Q: What does HSE06 give for a near-interface V_C at SiO2/4H-SiC(1-100) (4H-SiC side of interface 2, depth 3.8 Å, site with 4 Si neighbors) (remark: one site in one model; this method missed its lab check)?
A: The fixed-geometry +1 → 0 level above the valence-band edge of 4H-SiC is 2.26 eV, the lattice relaxation energy following the vertical +1 → 0 transition is 0.73 eV, the fixed-geometry 0 → +1 level above the valence-band edge of 4H-SiC is 0.80 eV, the lattice relaxation energy following the vertical 0 → +1 transition is 0.74 eV and the mass-weighted distortion ΔQ (+1/0) is 2.5 amu^½ Å.